{"compound": "SnO₂ (P42/mnm) at a substitutional F doping level of 8.6×10²⁰/cm³ (1.56% of O positions)", "system": "periodic array of neutral dopants, at the undoped r2SCAN lattice, no spin-orbit coupling", "method": "r²SCAN", "remark": "the same calculation in HSE06 missed its lab check", "optical band gap widening of the undoped host with the same number of electrons in the rigid-band model [eV]": 1.279, "rigid-band conductivity effective mass of the pure host at the same free-electron density [m_0]": 0.377, "unscreened plasma energy of the undoped host in the rigid-band approximation at the same electron concentration [eV]": 1.78}
{"compound": "diamond-structure Ge (Fd-3m) in which P replaces 1.56% of the atoms (N_P = 6.8×10²⁰ cm⁻³)", "system": "periodic array of neutral dopants, at the undoped r2SCAN lattice, no spin-orbit coupling, conduction band edge taken at L", "method": "HSE06 on r2SCAN geometries", "remark": "this method missed its lab check; the sampled k-points may miss some valleys", "blue shift of the absorption edge of the undoped host at the same electron concentration in jellium [eV]": 0.438, "conductivity effective mass of the undoped host with an equal electron concentration in jellium [m_0]": 0.166, "bare plasma energy of the jellium-doped host at the same electron density [eV]": 2.38}